First-principles data

We ran r²SCAN+rVV10 on K4SnSe4 in P-421c and found that its density is 3.20 g/cm³, its energy above competing phases is 22 meV/atom and its cohesive energy is 3.17 eV/atom. In the lab, K4SnSe4 (orthorhombic) shows a density of 3.13 g/cm³ (single crystal, calculated from X-ray cell).
We ran r²SCAN on the (111) surface of Y2Po3 in Fddd and found that its surface energy is 0.42 J/m².
We ran HSE06 with spin-orbit coupling where it matters, at 300 K on MgCdZn2Be4Te8 in P1 and found that its density-of-states mass of the holes in HSE06 is 0.46 mₑ.
When a Sr6Ge2OS(010) slab in P21/c is calculated with r²SCAN, the ionization potential is 2.00 eV.